detailed balance with unit sticking on rev-vdW-DF2 gives C2H6 adsorbed at the Ru/Si-terminated (110) face of CsCl-type RuSi (remark: this method missed its lab check on binding energies) a log10(k_des/s⁻¹) at 200 °C of 11.9, a log10(k_des/s⁻¹) at 300 °C of 12.2 and a log10(k_des/s⁻¹) at 400 °C of 12.4.
scalar-relativistic r2SCAN predicts that a pair of neutral Li and Ni atoms in vacuum (lowest electronic state found, relative to the separate atoms) (remark: not checked against measurements) has a two-body interaction energy at 0.7 Å separation of 58.79 eV, a two-body interaction energy at 0.8 Å separation of 33.61 eV, a two-body interaction energy at 0.9 Å separation of 19.41 eV, a two-body interaction energy at 1 Å separation of 11.45 eV, a two-body interaction energy at 1.1 Å separation of 6.962 eV and a two-body interaction energy at 1.2 Å separation of 4.370 eV.